Computed values

compound	system	theory	remark	result
an adatom of Al on free-standing monolayer antimonene (buckled honeycomb)	-	r2SCAN+rVV10	-	equilibrium charge state at midgap 0.00 e
bare TiN(100)	reaction W(NtBu)2(NMe2)2 → W(NtBu)2(NMe2)* + NMe2* (dissociative adsorption), 1.16 nm² cell	RPBE//r2SCAN+rVV10	r2SCAN+rVV10 missed its lab check on barriers; a lower path may exist; crowded by its periodic images	ΔE‡ (from the adsorbed state) 0.81 eV; energy of the transition state above the separated reactants 1.82 eV; backward reaction barrier 0.23 eV; maximum uphill energy along the reaction pathway, from any state to any later one 1.82 eV
substitutional point defect Fe_N in an unsupported h-BN monolayer	-	r2SCAN+rVV10	such values missed their lab check	ε(2+/+) − Ev -1.89 eV; ε(+2/+1) − E_vac -7.93 eV; ε(+/0) − Ev 1.16 eV; ε(+1/0) − E_vac -4.88 eV; ε(0/-) − Ev 4.04 eV; ε(0/-1) − E_vac -2.00 eV
monoclinic Ga2O3	vacancy–S defect pair (V(Ga)–S(O)), CN(Ga site) = 4 O at 1.84 Å on average, CN(O site) = 3 Ga at 1.91 Å on average, total moment 0 μ_B in the -1 charge state and 1 μ_B in the -2 charge state, using the metastable structure of the -1 charge state	HSE06	the same atoms are lower as another defect; a lower electronic state was found; one charge is never the lowest (negative U); such energies were too low in their lab check	vertical photoionization energy for electron emission from charge state -2 3.70 eV